Calculated properties

Task: estimate the HSE06 hybrid DFT result for monoclinic Ba₂O₅Y₂ (space group C2/m).
Answer: volume 17.3 Å³ per atom

Task: estimate the HSE06 hybrid DFT result for the (110) surface of In2GaAlSe6 (space group C2/c) (8.7 Å film).
Answer: mean distance to the nearest neighbour 2.422 Å, distance between the film's outermost nuclei 7.944 Å and shortest distance between two atoms 2.324 Å